## cubic B1 N1 (F-43m), B_i, charge +2, spin 1/2, about C3v symmetry, nucleus: N with 4 B at 1.57 Å, 2.26 Å from the atom with the most spin
hybrid DFT (HSE06) results
remark: this charge is never the stable one
¹⁴N HFC principal value Aii (lowest in magnitude): 16.6 MHz
¹⁴N principal hyperfine coupling constant (middle by magnitude): 16.6 MHz
largest-magnitude principal value of the ¹⁴N hyperfine tensor: 18.0 MHz
part of the ¹⁴N hyperfine constant a_iso due to core-electron spin polarization: 0.17 MHz

## β-Si3N4 (P63/m), Si_N, charge +2, spin 1/2, on the N site with 3 Si at a mean 1.73 Å, about C1 symmetry, nucleus: N with 3 Si at 1.71 to 1.74 Å, 2.97 Å from the atom with the most spin
hybrid DFT (HSE06) results
¹⁴N HFC principal value Aii (lowest in magnitude): 8.38 MHz
¹⁴N principal hyperfine coupling constant (middle by magnitude): 8.53 MHz
largest-magnitude principal value of the ¹⁴N hyperfine tensor: 19.7 MHz
part of the ¹⁴N hyperfine constant a_iso due to core-electron spin polarization: -3.58 MHz

## wurtzite GaN (P63mc), Na on Ga's site, charge 0, spin 1, about Cs symmetry, nucleus: N with 3 Ga at 1.94 to 1.96 Å and 1 Na at 2.25 Å, with the most spin, mean of 2 alike
hybrid DFT (HSE06) results
¹⁴N HFC principal value Aii (lowest in magnitude): -4.92 MHz
¹⁴N principal hyperfine coupling constant (middle by magnitude): -5.04 MHz
largest-magnitude principal value of the ¹⁴N hyperfine tensor: 49.7 MHz
part of the ¹⁴N hyperfine constant a_iso due to core-electron spin polarization: -18.6 MHz

## wurtzite AlN (P63mc), interstitial H, charge 0, spin 1/2, about C3v symmetry, nucleus: N with 4 Al at 1.88 to 1.92 Å and 1 H at 2.11 Å, 2.11 Å from the atom with the most spin, mean of 3 alike
hybrid DFT (HSE06) results
remark: this charge is never the stable one
¹⁴N HFC principal value Aii (lowest in magnitude): 9.43 MHz
¹⁴N principal hyperfine coupling constant (middle by magnitude): 9.45 MHz
largest-magnitude principal value of the ¹⁴N hyperfine tensor: 20.1 MHz
part of the ¹⁴N hyperfine constant a_iso due to core-electron spin polarization: -3.16 MHz

## sinoite (Si2N2O), F_O-H_i associate, charge -1, spin 1/2, about Cs symmetry, nucleus: N with 3 Si at 1.71 to 1.79 Å, 1.79 Å from the atom with the most spin, mean of 2 alike
hybrid DFT (HSE06) results
remark: this charge is never the stable one
¹⁴N HFC principal value Aii (lowest in magnitude): 18.4 MHz
¹⁴N principal hyperfine coupling constant (middle by magnitude): 18.5 MHz
largest-magnitude principal value of the ¹⁴N hyperfine tensor: 23.5 MHz
part of the ¹⁴N hyperfine constant a_iso due to core-electron spin polarization: -1.15 MHz